Relaxed structures from a DFT study of the aqueous equilibrium [Ce(C2H6O7P2)(OH)(H2O)5]⁺ ⇌ [Ce(C2H5O7P2)(OH)(H2O)4] + H2O + H⁺; ligand, in any protonation state: 1-hydroxyethane-1,1-diphosphonate

They can include metastable forms and fragments. Learned potentials proposed many of the starting structures.

A dissolved species (2 C, 1 Ce, 16 H, 13 O and 2 P atoms, singlet), relaxed in B3LYP-D4 in a continuum of water:
34
pbc="F F F"
Ce -0.487 1.076 -0.94
O 0.437 -0.882 -1.355
P 1.503 -1.872 -0.757
O 1.477 -3.206 -1.458
O 2.833 -1.14 -0.697
C 0.906 -2.238 0.991
C 1.797 -1.579 2.046
O 0.926 -3.66 1.187
P -0.839 -1.678 1.182
O -0.857 -0.151 1.019
O -1.782 -2.431 0.294
O -1.262 -2.023 2.693
H 2.834 -1.917 1.917
H 1.773 -0.485 1.954
H 1.465 -1.855 3.058
O -2.519 -0.412 -1.38
O -2.653 2.328 -0.472
O -0.709 1.339 -3.02
O -0.049 3.583 -1.399
O 1.972 1.354 -0.737
O -0.018 2.452 1.214
H 0.98 -4.061 0.298
H -0.823 -1.493 3.381
H -2.559 -0.677 -2.312
H -2.373 -1.248 -0.864
H -3.414 1.876 -0.872
H -2.666 3.233 -0.825
H -0.579 0.595 -3.631
H 0.594 4.023 -0.82
H 0.273 3.731 -2.302
H 2.25 1.863 0.04
H 2.427 0.458 -0.68
H -0.563 3.248 1.322
H -0.294 1.85 1.925

A dissolved species (2 C, 1 Ce, 14 H, 12 O and 2 P atoms, singlet), relaxed in B3LYP-D4 in a continuum of water:
31
pbc="F F F"
Ce -0.215 1.408 0.584
O -1.531 -0.025 -0.849
P -0.463 -0.17 -1.963
O 0.552 0.949 -1.555
O -0.948 -0.125 -3.375
C 0.426 -1.781 -1.653
C -0.583 -2.927 -1.603
O 1.334 -2.053 -2.729
P 1.398 -1.624 -0.083
O 0.557 -0.81 0.9
O 2.759 -1.073 -0.381
O 1.605 -3.098 0.513
H -1.258 -2.82 -0.743
H -1.188 -2.937 -2.522
H -0.056 -3.888 -1.52
O 0.4 1.084 3.029
O 2.346 1.518 0.536
O 0.186 3.369 1.242
O -2.363 0.932 1.806
O -1.855 2.869 -0.688
H 2.083 -1.437 -2.677
H 0.808 -3.513 0.887
H -0.03 1.678 3.665
H 0.245 0.185 3.36
H 2.671 0.642 0.213
H 2.725 1.629 1.422
H 0.992 3.625 1.72
H -3.148 0.88 1.236
H -2.597 1.543 2.524
H -2.581 2.372 -1.098
H -2.27 3.597 -0.198

A dissolved species (2 C, 1 Ce, 12 H, 11 O and 2 P atoms, singlet), relaxed in B3LYP-D4 in a continuum of water:
28
pbc="F F F"
Ce -1.383 0.496 0.697
O -0.238 1.243 -1.181
P 0.496 -0.077 -1.592
O -0.265 -1.126 -0.73
O 0.596 -0.341 -3.056
C 2.17 0.106 -0.793
C 3.225 -0.778 -1.45
O 2.596 1.471 -0.921
P 2.013 -0.285 1.013
O 0.742 0.448 1.504
O 3.257 -0.002 1.776
O 1.708 -1.861 1.07
H 3.355 -0.476 -2.499
H 2.925 -1.834 -1.426
H 4.189 -0.676 -0.93
O -1.819 -1.841 1.45
O -2.272 0.796 2.57
O -3.413 0.128 -0.684
O -1.987 2.908 0.463
H 1.841 2.052 -0.726
H 0.911 -2.058 0.529
H -2.632 -2.036 1.943
H -1.73 -2.536 0.778
H -1.975 0.397 3.405
H -4.212 -0.192 -0.233
H -3.302 -0.443 -1.462
H -2.784 3.227 0.917
H -2.011 3.29 -0.43

A dissolved species (2 C, 1 Ce, 16 H, 13 O and 2 P atoms, singlet), relaxed in B3LYP-D4 in a continuum of water:
34
pbc="F F F"
Ce 0.74 1.543 0.928
O 0.237 0.724 -1.238
P -0.988 0.03 -1.816
O -2.271 0.797 -1.767
O -0.695 -0.347 -3.345
C -1.177 -1.573 -0.925
C -2.153 -2.504 -1.645
O 0.146 -2.144 -0.882
P -1.734 -1.237 0.818
O -0.852 -0.13 1.381
O -1.359 -2.603 1.591
O -3.209 -1.064 0.904
H -2.28 -3.435 -1.072
H -1.762 -2.756 -2.641
H -3.136 -2.029 -1.759
O 0.084 2.18 2.864
O -1.609 2.516 0.301
O 3.01 1.522 -0.474
O 1.165 3.576 0.427
O 2.836 1.48 2.423
O 1.944 -0.781 0.69
H 3.571 0.932 2.105
H 1.572 3.808 -0.423
H 3.168 0.566 -0.545
H -0.534 1.622 3.364
H 1.336 -1.337 0.146
H 0.079 -3.087 -0.657
H -1.479 3.414 -0.042
H 2.657 1.178 3.327
H 2.876 1.827 -1.385
H -1.983 1.999 -0.453
H -0.409 -2.711 1.771
H 2.026 -1.238 1.541
H 0.181 -0.738 -3.511

A dissolved species with 12 outer waters (2 C, 1 Ce, 38 H, 24 O and 2 P atoms, singlet), relaxed in B3LYP-D4 in a continuum of water:
67
pbc="F F F"
Ce -0.165 1.332 -0.197
O -1.433 -0.218 -1.703
P -0.527 0.049 -2.925
O 0.293 1.294 -2.475
O -1.267 0.218 -4.229
C 0.716 -1.32 -3.073
C 0.028 -2.64 -3.405
O 1.595 -1.002 -4.164
P 1.738 -1.366 -1.51
O 0.896 -0.784 -0.368
O 3.01 -0.617 -1.784
O 2.06 -2.875 -1.158
H -0.708 -2.912 -2.64
H -0.493 -2.548 -4.369
H 0.77 -3.447 -3.482
O 0.577 0.631 2.113
O 2.254 1.819 -0.552
O 0.1 3.207 0.722
O -2.309 0.738 1.024
O -1.976 2.768 -1.175
H 2.324 -0.457 -3.818
H 1.255 -3.429 -0.845
H 0.272 1.162 2.893
H 0.362 -0.318 2.283
H 2.694 1.054 -0.986
H 2.831 2.09 0.214
H 0.77 3.462 1.399
H -3.048 0.732 0.395
H -2.342 -0.147 1.482
H -2.476 2.523 -2.001
H -2.611 3.17 -0.563
O -0.191 2.324 4.08
H -0.422 2.085 4.99
H -1.015 2.675 3.653
O -2.158 3.21 2.42
H -1.424 3.423 1.8
H -2.442 2.336 2.083
O 3.799 2.514 1.538
H 3.811 1.616 1.935
H 3.151 3.011 2.088
O 3.29 -0.069 2.476
H 2.348 0.2 2.375
H 3.435 -0.108 3.434
O 3.016 -2.794 1.806
H 2.903 -2.862 0.842
H 3.209 -1.843 1.97
O -2.364 -1.706 2.116
H -1.429 -1.963 2.297
H -2.874 -1.916 2.912
O -2.142 -2.599 -0.571
H -2.373 -2.356 0.348
H -1.875 -1.746 -0.995
O 0.014 -4.235 -0.367
H -0.78 -3.635 -0.441
H 0.12 -4.385 0.586
O 0.297 -2.068 1.98
H 0.405 -1.79 1.042
H 1.167 -2.472 2.183
O 1.763 3.825 2.881
H 1.804 4.744 3.186
H 1.142 3.36 3.489
O -3.151 2.143 -3.527
H -2.537 1.454 -3.879
H -4.004 1.691 -3.436
O -3.466 -1.472 -4.449
H -3.535 -1.875 -3.571
H -2.677 -0.885 -4.382

A dissolved species with 12 outer waters (2 C, 1 Ce, 38 H, 24 O and 2 P atoms, singlet), relaxed in B3LYP-D4 in a continuum of water:
67
pbc="F F F"
Ce 0.318 0.925 -0.077
O -1.298 -0.521 -1.43
P -0.334 -0.645 -2.636
O 0.743 0.444 -2.317
O -0.961 -0.51 -3.991
C 0.54 -2.282 -2.488
C -0.498 -3.402 -2.394
O 1.324 -2.536 -3.654
P 1.616 -2.246 -0.96
O 0.959 -1.273 0.028
O 3.04 -1.879 -1.295
O 1.578 -3.689 -0.319
H -1.069 -3.347 -1.459
H -1.2 -3.335 -3.238
H 0.008 -4.377 -2.434
O 1.113 0.45 2.317
O 2.825 0.917 -0.476
O 1.022 2.814 0.691
O -1.667 0.718 1.363
O -1.058 2.558 -1.274
H 1.969 -1.809 -3.797
H 0.864 -3.795 0.413
H 0.534 0.895 2.977
H 1.201 -0.499 2.588
H 3.073 0.024 -0.792
H 3.303 1.032 0.38
H 1.88 2.833 1.146
H -2.561 1.049 1.077
H -1.508 1.08 2.269
H -1.546 2.319 -2.103
H -1.662 3.14 -0.736
O -2.707 4.016 0.276
H -2.113 4.106 1.055
H -3.296 3.256 0.477
O -2.103 -2.056 0.741
H -2.048 -1.255 1.296
H -1.811 -1.7 -0.128
O 3.116 -0.326 -3.631
H 3.399 -0.841 -2.847
H 2.363 0.187 -3.269
O -0.819 1.826 3.695
H -1.221 1.812 4.576
H -0.828 2.764 3.38
O 1.697 -2.141 2.934
H 2.549 -2.124 2.425
H 1.946 -2.297 3.857
O -0.748 4.113 2.253
H -0.048 3.714 1.667
H -0.403 4.972 2.54
O 4.023 -1.804 1.487
H 3.823 -1.834 0.529
H 4.106 -0.849 1.691
O 3.784 0.957 2.064
H 2.845 0.926 2.365
H 4.226 1.648 2.578
O -2.438 1.869 -3.556
H -1.901 1.111 -3.882
H -3.16 1.42 -3.07
O -0.12 -3.769 1.609
H -0.85 -3.164 1.319
H 0.448 -3.22 2.198
O -3.857 0.238 -1.751
H -4.427 -0.515 -1.963
H -2.941 -0.131 -1.638
O -4.069 1.605 0.55
H -4.137 1.09 -0.298
H -4.828 1.346 1.093

A dissolved species with 12 outer waters (2 C, 1 Ce, 38 H, 24 O and 2 P atoms, singlet), relaxed in B3LYP-D4 in a continuum of water:
67
pbc="F F F"
Ce 0.082 -0.245 0.164
O 0.837 -1.472 2.026
P 2.145 -0.993 2.681
O 3.383 -1.629 2.133
O 2.075 -1.186 4.262
C 2.053 0.823 2.336
C 3.319 1.592 2.688
O 1.776 0.851 0.948
P 0.524 1.468 3.18
O 0.648 3.036 3.309
O 0.419 0.881 4.562
O -0.581 1.104 2.183
H 4.188 1.142 2.187
H 3.493 1.575 3.775
H 3.227 2.639 2.366
O -1.568 1.516 -0.631
O 1.079 0.836 -1.945
O -0.771 -1.541 -1.41
O 2.065 -1.83 -0.445
O -2.02 -1.135 1.19
H 1.417 -0.528 4.633
H 0.523 3.598 2.457
H -2.095 1.119 -1.368
H -2.203 1.794 0.075
H 1.007 1.811 -1.799
H 0.489 0.651 -2.694
H -1.184 -2.361 -1.09
H 2.742 -1.818 0.265
H 2.52 -1.61 -1.296
H -2.859 -1.134 0.635
H -2.214 -0.655 2.011
O 0.35 3.356 -1.2
H -0.478 2.837 -1.052
H 0.139 4.002 -1.891
O 2.923 -1.078 -2.924
H 2.133 -1.547 -3.302
H 2.571 -0.192 -2.711
O -2.388 5.012 1.64
H -2.845 5.411 0.884
H -2.663 4.063 1.636
O -2.862 2.313 1.606
H -2.068 1.868 2.009
H -3.642 1.871 1.972
O 5.051 -0.998 -4.688
H 4.693 -0.71 -5.54
H 4.273 -1.015 -4.082
O 0.845 -4.311 -0.354
H 0.644 -4.56 -1.269
H 1.296 -3.437 -0.427
O 0.61 -2.33 -3.611
H 0.075 -2.031 -2.828
H 0.136 -1.998 -4.387
O -3.653 -3.991 -0.724
H -2.851 -4.04 -0.141
H -3.329 -4.18 -1.617
O -2.766 -0.075 -2.455
H -2.01 -0.684 -2.238
H -2.819 -0.018 -3.42
O -1.539 -3.927 1.003
H -0.678 -4.045 0.534
H -1.598 -2.97 1.198
O -4.162 -1.303 -0.358
H -3.862 -0.852 -1.175
H -4.063 -2.267 -0.554
O 0.295 4.573 1.299
H -0.665 4.807 1.37
H 0.388 4.15 0.414

A dissolved species with 12 outer waters (2 C, 1 Ce, 38 H, 24 O and 2 P atoms, singlet), relaxed in B3LYP-D4 in a continuum of water:
67
pbc="F F F"
Ce 0.271 -0.583 -0.76
O 1.391 -1.688 1.114
P 2.345 -0.874 2.001
O 3.806 -1.155 1.823
O 1.984 -1.087 3.543
C 1.877 0.866 1.565
C 2.913 1.892 2.013
O 1.722 0.832 0.159
P 0.178 1.193 2.221
O -0.102 2.744 2.083
O 0.086 0.784 3.671
O -0.716 0.431 1.243
H 3.891 1.655 1.57
H 3.014 1.887 3.108
H 2.613 2.899 1.692
O -1.655 0.943 -1.365
O 1.023 0.845 -2.76
O -0.594 -1.661 -2.442
O 2.232 -1.766 -1.682
O -1.409 -2.22 0.129
H 1.208 -0.518 3.811
H -0.681 2.994 1.291
H -1.668 1.207 -2.316
H -1.676 1.786 -0.846
H 1.632 1.575 -2.478
H 0.273 1.262 -3.247
H -1.045 -2.49 -2.214
H 3.121 -1.481 -1.336
H 2.286 -1.666 -2.663
H -2.295 -1.854 -0.12
H -1.473 -2.438 1.091
O -3.315 0.333 2.014
H -3.169 -0.054 2.906
H -2.391 0.39 1.665
O -4.001 2.91 1.516
H -3.844 1.963 1.77
H -4.821 2.905 0.999
O -3.686 -0.825 -0.516
H -3.087 -0.154 -0.912
H -3.795 -0.508 0.406
O -2.144 -0.783 4.319
H -1.909 -1.613 3.848
H -1.369 -0.199 4.159
O -1.744 3.242 0.122
H -2.631 3.21 0.581
H -1.698 4.095 -0.337
O 2.658 2.653 -1.567
H 3.599 2.503 -1.741
H 2.433 2.059 -0.806
O 2.278 -1.035 -4.336
H 1.797 -0.276 -3.929
H 1.613 -1.494 -4.871
O 4.642 -1.019 -0.726
H 4.791 -0.084 -0.933
H 4.402 -1.033 0.239
O -1.304 1.533 -3.995
H -1.395 0.687 -4.509
H -1.608 2.257 -4.561
O 0.855 -4.126 2.233
H 1.1 -3.31 1.732
H 0.765 -4.819 1.562
O -1.571 -3.028 2.752
H -0.713 -3.523 2.689
H -2.257 -3.707 2.84
O -1.358 -0.982 -4.93
H -0.638 -1.194 -5.543
H -1.04 -1.285 -4.036

A dissolved species with 12 outer waters (2 C, 1 Ce, 40 H, 25 O and 2 P atoms, singlet), relaxed in B3LYP-D4 in a continuum of water:
70
pbc="F F F"
Ce -0.113 1.322 -1.06
O -1.214 -0.217 -2.47
P -0.005 -0.572 -3.377
O 0.994 0.57 -2.987
O -0.277 -0.732 -4.835
C 0.744 -2.147 -2.709
C -0.335 -3.228 -2.641
O 1.77 -2.619 -3.588
P 1.462 -1.854 -1.019
O 0.485 -0.907 -0.288
O 2.863 -1.298 -1.111
O 1.537 -3.234 -0.277
H -1.102 -2.975 -1.899
H -0.82 -3.338 -3.622
H 0.117 -4.191 -2.364
O 0.671 0.03 2.349
O 2.327 1.46 -0.573
O -0.695 3.162 -1.757
O -0.012 2.378 1.228
O -2.376 0.981 -0.023
H 2.448 -1.923 -3.72
H 0.711 -3.649 0.181
H 0.274 -0.669 2.904
H 0.714 -0.383 1.458
H 2.702 0.589 -0.836
H 2.575 1.549 0.382
H -0.745 3.969 -1.169
H -0.895 2.773 1.415
H 0.108 1.61 1.84
H -2.361 0.11 0.451
H -2.561 1.686 0.64
O -1.917 -1.5 0.908
H -1.071 -1.428 0.408
H -1.621 -1.711 1.811
O -0.151 -2.548 3.151
H 0.834 -2.689 3.15
H -0.456 -2.851 4.02
O 4.045 -1.274 1.402
H 3.68 -1.31 0.487
H 3.86 -0.357 1.693
O -0.343 -4.354 1.011
H -0.401 -3.781 1.811
H -1.239 -4.308 0.601
O 1.656 4.577 1.024
H 1.881 4.946 1.891
H 1.204 3.725 1.217
O -0.807 5.298 -0.064
H -1.407 4.901 0.594
H 0.086 5.202 0.34
O -2.86 -3.89 -0.056
H -3.584 -4.222 0.495
H -2.683 -2.975 0.271
O 2.532 -2.934 2.982
H 2.993 -2.946 3.834
H 3.061 -2.317 2.411
O 3.058 1.283 2.054
H 3.295 2.005 2.655
H 2.224 0.888 2.4
O -2.595 3.348 1.41
H -3.04 3.451 2.264
H -3.223 3.703 0.722
O -4.151 4.208 -0.603
H -4.223 3.393 -1.162
H -5.062 4.435 -0.364
O -4.087 1.864 -2.028
H -3.525 1.391 -1.374
H -4.916 1.363 -2.058
O 3.585 -0.362 -3.588
H 3.592 -0.678 -2.658
H 2.784 0.202 -3.585

A dissolved species with 12 outer waters (2 C, 1 Ce, 40 H, 25 O and 2 P atoms, singlet), relaxed in B3LYP-D4 in a continuum of water:
70
pbc="F F F"
Ce 0.072 1.218 -0.872
O -0.572 0.01 -2.852
P 0.854 -0.387 -3.327
O 1.732 0.53 -2.418
O 1.112 -0.304 -4.795
C 1.192 -2.121 -2.732
C 0.076 -3.054 -3.202
O 2.42 -2.604 -3.283
P 1.309 -2.111 -0.878
O 0.248 -1.119 -0.373
O 2.699 -1.794 -0.405
O 0.925 -3.562 -0.369
H -0.875 -2.818 -2.708
H -0.062 -2.959 -4.29
H 0.34 -4.096 -2.972
O -0.056 -1.147 2.366
O 2.246 0.863 0.383
O 0.868 3.128 -1.275
O -0.404 2.496 1.23
O -1.814 2.49 -1.95
H 3.131 -1.926 -3.191
H -0.073 -3.786 -0.362
H -0.86 -0.65 2.609
H -0.013 -1.117 1.381
H 2.567 -0.035 0.13
H 2.153 0.825 1.36
H 0.38 3.945 -1.084
H -0.955 2.027 1.901
H 0.378 2.867 1.721
H -2.629 1.965 -1.946
H -1.984 3.267 -1.345
O -2.125 0.457 0.127
H -2.454 -0.435 -0.159
H -2.135 0.455 1.101
O 0.989 -3.751 2.559
H 0.558 -2.875 2.644
H 1.112 -3.834 1.595
O -1.581 -4.146 -0.286
H -2.13 -3.339 -0.466
H -1.802 -4.409 0.621
O -3.068 -1.914 -0.788
H -3.096 -1.682 -1.758
H -3.991 -2.052 -0.527
O -2.931 -1.147 -3.359
H -3.561 -0.44 -3.566
H -2.055 -0.693 -3.249
O -0.1 1.455 4.976
H 0.695 1.144 4.488
H -0.167 0.873 5.748
O -1.877 0.971 2.997
H -2.783 1.193 3.261
H -1.311 1.14 3.798
O 1.745 3.297 2.627
H 1.907 2.391 2.966
H 1.521 3.825 3.409
O -4.316 5.234 0.982
H -4.883 4.506 1.283
H -4.186 5.782 1.772
O 4.277 -0.503 -3.085
H 3.546 0.061 -2.755
H 4.772 -0.775 -2.279
O -1.903 4.448 -0.141
H -1.428 3.87 0.494
H -2.754 4.691 0.291
O 5.358 -1.584 -0.752
H 4.401 -1.722 -0.546
H 5.674 -0.964 -0.078
O 1.868 0.537 3.166
H 2.62 0.05 3.536
H 1.194 -0.151 2.899
